Computed values

We ran detailed balance with unit sticking on optB88-vdW//rev-vdW-DF2 on HCN surface species on an MoSi2(112) slab (tetragonal, Si-terminated) (remark: the same calculation in rev-vdW-DF2 missed its lab check on binding energies; the surface itself rearranges) and found that its lg(k_des/s⁻¹) at T = 200 °C is 1.0, its lg(k_des/s⁻¹) at T = 300 °C is 3.9 and its lg(k_des/s⁻¹) at T = 400 °C is 5.9.
We ran detailed balance with unit sticking on optB88-vdW//rev-vdW-DF2 on C2H4(ads) on Mo(110) (remark: the same calculation in rev-vdW-DF2 missed its lab check on binding energies) and found that its lg(k_des/s⁻¹) at T = 200 °C is -0.9, its lg(k_des/s⁻¹) at T = 300 °C is 2.2 and its lg(k_des/s⁻¹) at T = 400 °C is 4.4.